An O atom (bonded to 1 Ga at 1.88 Å, 2 Zn at 1.97 to 2.02 Å and 1 Hf at 2.30 Å; 2.6 Å from the defect's centre; 0.8 Å into the amorphous InGaZn4O7 from the interface) at an O vacancy with added F (charge +1; 1.8 Å into the amorphous HfO2 from the interface) in a stack of a-HfO2/a-InGaZn4O7 stack was studied in PBEsol ΔSCF on HSE06 geometries (remark: atoms' shifts narrowly missed their lab check; one small model of the interface), where its O 1s core-electron binding energy shift (ΔCEBE), zeroed at the interior average of the amorphous InGaZn4O7 film without the defect equals 0.59 eV, its initial-state term of the O 1s XPS chemical shift, measured from the mean peak position within the amorphous InGaZn4O7 layer of the model without the defect equals 0.32 eV and its core-hole relaxation contribution to the O 1s chemical shift vs. the defect-free a-InGaZn4O7 interior average equals 0.27 eV.
An O atom (neighbours Ga at 1.90 Å (which has 4 O), Zn at 2.01 Å (4 O), In at 2.08 Å (5 O), Zn at 2.18 Å (5 O)) in a-In–Ga–Zn–O with cation ratio In:Ga:Zn = 5:1:6 (quenched sample no. 5, free of defects) was studied in HSE06 ΔSCF on r2SCAN geometries (remark: not checked against measurements; a learned potential made the glass), where its ΔBE(O 1s) relative to the O mean in the defect-free film equals 0.64 eV.
Within LAK ΔSCF on r2SCAN geometries, an O atom (neighbours Ga at 1.82 Å (which has 4 O), In at 2.13 Å (6 O), In at 2.19 Å (6 O); 3.36 Å from the defect) at an O vacancy (charge +2; the missing O was bonded to 1 In and 2 Ga; nearest metals In at 2.3 Å, Ga at 2.3 Å, Ga at 2.4 Å, In at 2.9 Å and In at 3.4 Å) in amorphous In-Ga-Zn oxide (In:Ga:Zn = 3:2:1) (remark: not checked against measurements; a learned potential made the glass; includes a lasting rearrangement of the glass; without the cell's charged background, about 0.2 eV higher per unit of positive charge) is found to have a ΔBE(O 1s) relative to the O mean in the defect-free film of -0.10 eV.
Ge on Y's site next to interstitial H in cubic Y2O3 (Ia-3) (charge +2, on the Y site with 6 O at 2.25 to 2.33 Å, atom: O with 1 H at 0.99 Å, 3 Y at 2.28 to 2.33 Å and 1 O at 2.61 Å, 1.0 Å from the defect) was studied in r2SCAN ΔSCF (remark: such values missed their lab check), where its O 1s binding energy shift with respect to the pristine bulk equals 2.60 eV, its initial-state O 1s binding-energy shift with respect to the pristine crystal equals 1.86 eV and its screening contribution to the O 1s binding-energy shift with respect to the pristine crystal equals 0.74 eV.
Within PBEsol ΔSCF on HSE06 geometries, an O atom (bonded to 1 H at 0.98 Å and 2 Hf at 2.17 to 2.26 Å; bonded to the added H; 2.1 Å into the amorphous HfO2 from the interface) at interstitial H (charge +1; 1.9 Å into the amorphous HfO2 from the interface) in a stack of a-HfO2/a-Al2O3 stack (remark: atoms' shifts narrowly missed their lab check; one small model of the interface; includes a wider rearrangement of the stack) is found to have an O 1s core-electron binding energy shift (ΔCEBE), zeroed at the interior average of the amorphous HfO2 film without the defect of 1.55 eV, an initial-state term of the O 1s XPS chemical shift, measured from the mean peak position within the amorphous HfO2 layer of the model without the defect of 0.91 eV and a core-hole relaxation contribution to the O 1s chemical shift vs. the defect-free a-HfO2 interior average of 0.64 eV.
An O atom (bonded to 2 Si at 1.61 to 1.63 Å with an angle of 148°; 2.1 Å from the defect's centre; at the Si0.75Ge0.25/SiO2 interface at the channel's lower face) at a Si dangling bond (backed by two Ge and one O) with added Cl (charge 0; 0.5 Å into the amorphous SiO2 from the Si0.75Ge0.25/SiO2 interface at the channel's lower face) in a stack of HfO2/SiO2 on Si0.75Ge0.25(001) strained to Si was studied in HSE06 ΔSCF (remark: atoms' shifts narrowly missed their lab check; one small model of the interface; the alloy is an ordered stand-in), where its ΔE_B(O 1s) relative to the same atom in the defect-free system equals 0.08 eV.
An O atom (bonded to 1 Zn at 1.98 Å and 3 In at 2.11 to 2.34 Å; 4.7 Å from the defect's centre; 2.4 Å into the amorphous In3GaZn2O8 from the interface) at an O vacancy (charge 0; 5.2 Å into the amorphous In3GaZn2O8 from the interface) in a stack of a-Al2O3/a-In3GaZn2O8 stack was studied in r2SCAN ΔSCF on HSE06 geometries (remark: atoms' shifts narrowly missed their lab check; one small model of the interface), where its O 1s core-electron binding energy shift (ΔCEBE), zeroed at the interior average of the amorphous In3GaZn2O8 film without the defect equals 0.13 eV.
An O atom (neighbours Ga at 1.81 Å (which has 4 O), Ga at 2.03 Å (6 O), Ga at 2.05 Å (5 O), Ga at 2.19 Å (5 O); 2.34 Å from the defect) at an O vacancy (charge +2; the missing O was bonded to 3 Ga; nearest metals Ga at 2.1 Å, Ga at 2.5 Å, Ga at 2.8 Å, Ga at 3.1 Å and Ga at 3.2 Å) in amorphous indium-gallium oxide (1:5 In:Ga) was studied in LAK ΔSCF on r2SCAN geometries (remark: not checked against measurements; a learned potential made the glass; without the cell's charged background, about 0.2 eV higher per unit of positive charge), where its ΔBE(O 1s) relative to the O mean in the defect-free film equals 0.36 eV.
Within PBEsol ΔSCF on r2SCAN+rVV10 geometries, an O atom (in ClMoO2; bonded to Mo; one of 2 alike) of the adsorbed product of the step S-H* + MoO2Cl2 → S-MoO2Cl* + HCl on Ge(100)-(2×1), with one SH and one H on each dimer, and every SH on the same side of the row (coverage 0.78 per nm²) (remark: not checked against measurements; the product may have lower forms; less sure, as electrons probably drifted into a level that the hole pulls down) is found to have an O 1s binding energy shift relative to O bonded to Mo in gas-phase MoO2Cl2 of -2.87 eV.
An O atom (bonded to H and C; donating an H bond to O) of intact adsorbed acetylacetone (enol) on monoclinic HfO2(001) hydroxylated to 7.6 bridged OH groups/nm² (at a coverage of 0.95/nm²) was studied in HSE06 ΔSCF on r2SCAN+rVV10 geometries (remark: not checked against measurements; at best metastable, as a reacted form is lower), where its core-electron binding-energy shift of O 1s relative to O bonded to H and C in Hacac vapour equals -0.67 eV.
An O atom (in ClMoO2; bonded to Mo, and to 2 Ni of the surface) of reacted MoO2Cl2 (split into ClMoO2 (on Ni) and Cl (on Ni)) on clean Ni(111) (at a coverage of 1.20/nm²) was studied in PBEsol ΔSCF on r2SCAN+rVV10 geometries (remark: not checked against measurements; other products may be lower), where its BE(O 1s) + Φ(adsorbate-free surface) − BE(O 1s, O bonded to Mo in MoO2Cl2 gas) equals -2.65 eV.
Within LAK ΔSCF on r2SCAN geometries, an O atom (neighbours Zn at 1.87 Å (which has 3 O), Zn at 1.94 Å (4 O), Zn at 2.03 Å (4 O), Zn at 2.14 Å (4 O); 2.28 Å from the defect) at an O vacancy (charge +2; the missing O was bonded to 1 In and 2 Zn; nearest metals Zn at 2.1 Å, Zn at 2.1 Å, In at 2.5 Å, In at 3.4 Å and Zn at 3.5 Å) in amorphous In-Zn oxide (In:Zn = 1:1) (remark: not checked against measurements; a learned potential made the glass; without the cell's charged background, about 0.2 eV higher per unit of positive charge) is found to have a ΔBE(O 1s) relative to the O mean in the defect-free film of 0.60 eV.
Within r2SCAN ΔSCF, an O atom (neighbours In at 2.05 Å (which has 5 O), In at 2.09 Å (6 O), In at 2.11 Å (6 O); 2.95 Å from the defect) at interstitial H (charge -1; as H on metal; nearest metals Zn at 1.7 Å, In at 1.9 Å, Zn at 2.9 Å, Zn at 3.4 Å and Ga at 3.5 Å) in a-In–Ga–Zn–O with cation ratio In:Ga:Zn = 2:1:3 (remark: not checked against measurements; a learned potential made the glass; usually not the lowest form at this charge; includes a lasting rearrangement of the glass; without the cell's charged background, about 0.2 eV higher per unit of positive charge) is found to have a ΔBE(O 1s) relative to the O mean in the defect-free film of -0.79 eV.
A surface O atom (bonded to H and 2 La, and to Al of the adsorbate; donating an H bond to O; 0.1 Å above the adsorbate-free surface's top heavy atom) beside the adsorbed product of the step O-H* + AlMe2(OiPr) → O-AlMe(OiPr)* + CH4 on hydroxylated hexagonal La2O3(0001) surface at a coverage of 10.0 OH nm⁻² (at a coverage of 0.83/nm²) was studied in PBEsol ΔSCF on r2SCAN+rVV10 geometries (remark: its lab check passed, but had no case like this; one of several forms of this termination; the surface is metastable, as it has a lower form; the substrate's O line converged slowly; the product may have lower forms; a little less sure, as it converged slowly), where its O 1s binding energy shift relative to the substrate peak equals 2.83 eV.
An O atom (in BrHOSb; bonded to H and Sb; accepting an H bond from O, donating an H bond to O) of the adsorbed product of the step O-SbBr2* + H2O → O-SbBr(OH)* + HBr (earlier: SbBr3 binds at O-H and loses Br as HBr) on (101) surface of α-cristobalite SiO2 with a single-silanol density of 4.9 nm⁻² (at a coverage of 0.61/nm²) was studied in HSE06 ΔSCF on r2SCAN+rVV10 geometries (remark: not checked against measurements; the product may have lower forms; less sure, as electrons probably drifted into a level that the hole pulls down), where its O 1s core-level shift with respect to O bound to 2 H atoms in gaseous H2O equals -2.11 eV.
Within r2SCAN ΔSCF on HSE06 geometries, an O atom (bonded to 1 Si at 1.63 Å, 1 Hf at 2.08 Å and 1 Zr at 2.34 Å; 3.2 Å from the defect's centre; at the interface) at an O vacancy with added F (charge 0; spin moment 1 μB; 0.7 Å into the orthorhombic Hf0.5Zr0.5O2 from the interface) in a stack of orthorhombic Hf0.5Zr0.5O2(100) on amorphous SiO2 (remark: atoms' shifts narrowly missed their lab check; one small model of the interface; the alloy is an ordered stand-in; the mean of any spin-split line) is found to have an O 1s CLS referenced to the mean line inside the orthorhombic Hf0.5Zr0.5O2 without the defect of 0.40 eV.
Within r2SCAN ΔSCF, an O atom (neighbours Zn at 1.98 Å (which has 5 O), Zn at 1.99 Å (5 O), In at 2.09 Å (6 O), In at 2.40 Å (5 O); 2.6 Å from the defect) at an O vacancy holding one H (charge -1; as H on metal; the missing O was bonded to 1 In and 2 Ga; nearest metals Ga at 1.7 Å, Ga at 1.8 Å, In at 2.4 Å, Zn at 2.8 Å and Zn at 3.2 Å) in amorphous InGaZnO4 (remark: not checked against measurements; a learned potential made the glass; metals trap two of the electrons, and in HSE06 such forms are almost never as stable as charge +1; without the cell's charged background, about 0.2 eV higher per unit of positive charge) is found to have a ΔBE(O 1s) relative to the O mean in the defect-free film of -0.55 eV.
An O atom (neighbours Ga at 1.77 Å (which has 4 O), Ga at 1.91 Å (4 O), Zn at 2.07 Å (4 O); 2.45 Å from the defect) at interstitial H (charge -1; as H on metal; nearest metals Zn at 1.7 Å, Ga at 1.7 Å, Zn at 2.5 Å, Zn at 2.9 Å and Zn at 3.1 Å) in a-In–Ga–Zn–O with cation ratio In:Ga:Zn = 1:3:6 was studied in LAK ΔSCF on r2SCAN geometries (remark: not checked against measurements; a learned potential made the glass; usually not the lowest form at this charge; without the cell's charged background, about 0.2 eV higher per unit of positive charge), where its ΔBE(O 1s) relative to the O mean in the defect-free film equals -0.40 eV.
Within r2SCAN ΔSCF, an O atom (of a hydroxyl; neighbours Zn at 2.02 Å (which has 4 O), In at 2.31 Å (6 O), In at 2.33 Å (6 O); H at 0.968 Å; 0.97 Å from the defect) at an O vacancy holding two H (charge +2; as one H on metal and a hydroxyl; the missing O was bonded to 2 Ga and 1 Zn; nearest metals Ga at 1.8 Å, Zn at 1.9 Å, Ga at 2.8 Å, Ga at 3.2 Å and In at 3.5 Å) in a-In–Ga–Zn–O with cation ratio In:Ga:Zn = 10:1:1 (remark: a learned potential made the glass; without the cell's charged background, about 0.2 eV higher per unit of positive charge) is found to have a ΔBE(O 1s) relative to the O mean in the defect-free film of 1.84 eV.
An O atom (neighbours Ga at 1.81 Å (which has 4 O), In at 2.08 Å (5 O), In at 2.15 Å (6 O); 2.93 Å from the defect) at an O vacancy holding one H (charge -1; as H on metal; the missing O was bonded to 1 In, 2 Ga and 1 Zn; nearest metals Zn at 2.1 Å, In at 2.2 Å, Ga at 2.2 Å, Ga at 2.8 Å and Zn at 3.1 Å) in a-In–Ga–Zn–O with cation ratio In:Ga:Zn = 1:4:1 was studied in r2SCAN ΔSCF (remark: not checked against measurements; a learned potential made the glass; it may ionize in a larger cell; metals trap two of the electrons, and in HSE06 such forms are almost never as stable as charge +1; without the cell's charged background, about 0.2 eV higher per unit of positive charge), where its ΔBE(O 1s) relative to the O mean in the defect-free film equals -0.88 eV.
Within PBEsol ΔSCF on HSE06 geometries, an O atom (bonded to 1 H at 0.99 Å, 1 Zn at 1.97 Å and 1 In at 2.16 Å; bonded to the added H; 6.3 Å into the amorphous InGaZn4O7 from the interface) at N on O's site with added H (charge +3; spin moment 1 μB; 5.8 Å into the amorphous InGaZn4O7 from the interface) in a stack of a-Al2O3/a-InGaZn4O7 stack (remark: atoms' shifts narrowly missed their lab check; one small model of the interface; the mean of any spin-split line; includes a wider rearrangement of the stack; atoms move off their sites) is found to have an O 1s core-electron binding energy shift (ΔCEBE), zeroed at the interior average of the amorphous InGaZn4O7 film without the defect of 1.57 eV.
A random atom in amorphous indium-zinc oxide (1:2 In:Zn) (pristine structure) was studied in r2SCAN ΔSCF (remark: not checked against measurements; a learned potential made the glass), where its mean O 1s core-level binding-energy shift over 56 sites (relative to the O mean in the defect-free film) equals -0.01 eV, its lowest O 1s core-level shift among 56 sites, relative to the mean O 1s binding energy of the defect-free film equals -0.84 eV, its ΔBE(O 1s) relative to the O mean in the defect-free film (max of 56 sites) equals 0.49 eV, its 1-sigma scatter of the oxygen 1s core-electron binding energy shift (ΔCEBE) across 56 sites equals 0.28 eV, its relative O 1s binding energy (O mean in the defect-free film set to zero), mean across the 4 sites with 2 In + 1 Zn coordination equals -0.17 eV and its relative O 1s binding energy (O mean in the defect-free film set to zero), mean across the 17 sites with 2 In + 2 Zn coordination equals -0.08 eV.
Within LAK ΔSCF on r2SCAN geometries, an O atom (neighbours Zn at 1.91 Å (which has 4 O), In at 2.04 Å (4 O), In at 2.11 Å (5 O); 2.33 Å from the defect) at an O vacancy (charge 0; the missing O was bonded to 2 In and 2 Zn; nearest metals Zn at 1.5 Å, In at 1.9 Å, In at 2.3 Å, Zn at 2.3 Å and Zn at 3.5 Å) in a-In–Ga–Zn–O with cation ratio In:Ga:Zn = 3:1:1 (remark: not checked against measurements; a learned potential made the glass; it may ionize in a larger cell) is found to have a ΔBE(O 1s) relative to the O mean in the defect-free film of 0.13 eV.
An O atom (bonded to 4 Hf at 2.12 to 2.26 Å; 2.4 Å from the defect's centre; 6.5 Å into the amorphous HfO2 from the interface) at an O vacancy (charge 0; 4.2 Å into the amorphous HfO2 from the interface) in a stack of HfO2 (amorphous) on WSe2 (monolayer) was studied in r2SCAN ΔSCF on HSE06+D3(BJ) geometries (remark: atoms' shifts narrowly missed their lab check; one small model of the interface), where its O 1s core-electron binding energy shift (ΔCEBE), zeroed at the interior average of the amorphous HfO2 film without the defect equals 0.20 eV.
Within PBEsol ΔSCF on HSE06+D3(BJ) geometries, an O atom (bonded to 3 Hf at 1.99 to 2.08 Å; 4.4 Å from the defect's centre; 4.1 Å into the amorphous HfO2 from the other interface) at an O vacancy (charge 0; 6.2 Å into the amorphous HfO2 from the interface) in a stack of HfO2 (amorphous) on WS2 (monolayer) (remark: atoms' shifts narrowly missed their lab check; one small model of the interface) is found to have a ΔE_B(O 1s) relative to the same atom in the defect-free system of -0.03 eV, a contribution of initial-state effects to the oxygen 1s XPS shift compared with the same atom without the defect of -0.02 eV and a final-state (screening) contribution to the O 1s binding energy shift relative to the same atom in the defect-free structure of -0.01 eV.
The O atom (of those within 4 Å) whose 1s level changes most at an O vacancy holding two H (charge 0) in a-In–Ga–Zn–O with cation ratio In:Ga:Zn = 4:2:3 was studied in LAK ΔSCF on r2SCAN geometries (remark: not checked against measurements; a learned potential made the glass), where its mean O 1s core-level binding-energy shift over 6 sites (relative to the O mean in the defect-free film) equals -0.46 eV, its lowest O 1s core-level shift among 6 sites, relative to the mean O 1s binding energy of the defect-free film equals -0.73 eV, its ΔBE(O 1s) relative to the O mean in the defect-free film (max of 6 sites) equals 0.06 eV and its 1-sigma scatter of the oxygen 1s core-electron binding energy shift (ΔCEBE) across 6 sites equals 0.31 eV.
Within HSE06 ΔSCF on r2SCAN geometries, an O atom (neighbours Ga at 1.82 Å (which has 4 O), Ga at 1.87 Å (4 O), Ga at 2.06 Å (5 O)) in amorphous gallium-zinc oxide (5:1 Ga:Zn) (quenched sample no. 3, free of defects) (remark: not checked against measurements; a learned potential made the glass) is found to have a ΔBE(O 1s) relative to the O mean in the defect-free film of 0.37 eV.
Within HSE06 ΔSCF, an O atom (bonded to 3 Ga at 1.89 to 1.93 Å; 2.5 Å from the defect's centre; 6.1 Å into the β-Ga2O3 from the other interface) at an O vacancy (charge +2; 6.0 Å into the β-Ga2O3 from the interface) in a stack of amorphous Al2O3 film on a β-Ga2O3(-201) substrate (remark: atoms' shifts narrowly missed their lab check; one small model of the interface; the glass has partly ordered) is found to have a ΔE_B(O 1s) relative to the same atom in the defect-free system of 0.97 eV.
An O atom (bonded to 1 Zn at 1.98 Å and 2 Hf at 2.02 to 2.04 Å; 2.2 Å from the defect's centre; 1.5 Å into the amorphous HfO2 from the interface) at an O vacancy with added NH (charge +2; 0.4 Å into the amorphous In3GaZn2O8 from the interface) in a stack of a-HfO2/a-In3GaZn2O8 stack was studied in r2SCAN ΔSCF on HSE06 geometries (remark: atoms' shifts narrowly missed their lab check; one small model of the interface; includes a wider rearrangement of the stack; the passivant doesn't stay bonded at the defect; a lower structure may be missing), where its O 1s core-electron binding energy shift (ΔCEBE), zeroed at the interior average of the amorphous HfO2 film without the defect equals -0.15 eV.
An O atom (bonded to 2 Si at 1.63 to 1.65 Å with an angle of 166°; 4.7 Å from the defect's centre; 2.6 Å into the amorphous SiO2 from the Si/SiO2 interface at the channel's lower face) at an O vacancy (charge 0; 0.9 Å into the amorphous Hf0.5Zr0.5O2 from the SiO2/Hf0.5Zr0.5O2 interface nearest the channel's lower face) in a stack of Hf0.5Zr0.5O2/SiO2 on Si(001) was studied in HSE06 ΔSCF (remark: atoms' shifts narrowly missed their lab check; one small model of the interface), where its shift in the oxygen 1s binding energy from its average in the interior of the amorphous SiO2 on the channel's upper face in the structure without the defect equals -0.04 eV.
Within LAK ΔSCF on r2SCAN geometries, an O atom (neighbours Ga at 1.86 Å (which has 4 O), Ga at 2.06 Å (6 O), In at 2.20 Å (5 O), In at 2.23 Å (5 O)) in a-In–Ga–Zn–O with cation ratio In:Ga:Zn = 2:3:1 (quenched sample no. 4, free of defects) (remark: not checked against measurements; a learned potential made the glass) is found to have a ΔBE(O 1s) relative to the O mean in the defect-free film of 0.58 eV.
Within r2SCAN ΔSCF, an O atom (neighbours Ga at 1.90 Å (which has 4 O), Zn at 2.02 Å (4 O), In at 2.13 Å (5 O), In at 2.32 Å (5 O); 1.67 Å from the defect) at an O vacancy (charge +2; the missing O was bonded to 2 In, 1 Ga and 1 Zn; nearest metals Ga at 1.6 Å, Zn at 2.1 Å, In at 2.6 Å, In at 2.8 Å and Zn at 3.4 Å) in amorphous In-Ga-Zn oxide (In:Ga:Zn = 2:1:2) (remark: not checked against measurements; a learned potential made the glass; without the cell's charged background, about 0.2 eV higher per unit of positive charge) is found to have a ΔBE(O 1s) relative to the O mean in the defect-free film of 0.45 eV.